an optimally tuned hybrid (PBE-based, with a spin-orbit correction) gives Cd3In2Se6 in #146 a computed band gap indirectness (E_dir − Eg) from the optimally tuned hybrid of 0.00 eV. an optimally tuned hybrid (PBE-based, with a spin-orbit correction) predicts that triclinic WO3 in #2 has a computed band gap indirectness (E_dir − Eg) from the optimally tuned hybrid of 0.00 eV. an optimally tuned hybrid (PBE-based, with a spin-orbit correction) gives K2PtTe2 in #71 a computed band gap indirectness (E_dir − Eg) from the optimally tuned hybrid of 0.71 eV. an optimally tuned hybrid (PBE-based) gives ScAlO3 perovskite a computed band gap indirectness (E_dir − Eg) from the optimally tuned hybrid of 0.17 eV, a tuned fraction of short-range exact exchange of 30.3 % and a ⟨r²⟩ − ⟨r⟩² of the Wannier function used for tuning of 0.99 Å². an optimally tuned hybrid (PBE-based, with a spin-orbit correction) gives zinc-blende CdS a computed band gap indirectness (E_dir − Eg) from the optimally tuned hybrid of 0.00 eV. an optimally tuned hybrid (PBE-based, with a spin-orbit correction) gives Li4OBr2 in I4/mmm a computed band gap indirectness (E_dir − Eg) from the optimally tuned hybrid of 0.05 eV. an optimally tuned hybrid (PBE-based, with a spin-orbit correction) predicts that CaZrSi2O7 in C2 has a computed band gap indirectness (E_dir − Eg) from the optimally tuned hybrid of 0.00 eV. an optimally tuned hybrid (PBE-based, with a spin-orbit correction) gives SrBi2Nb2O9 in #36 a computed band gap indirectness (E_dir − Eg) from the optimally tuned hybrid of 0.00 eV.